{"formula": "Al at the Σ17 (530)[001] symmetric tilt boundary in bcc Mo", "case": "on the most open Mo site of the GB, 1 solute/0.87 nm²", "xc": "r2SCAN", "remark": "this method missed its lab check", "E_seg relative to a substitutional site in bulk Mo (negative if bound) [eV]": 0.05}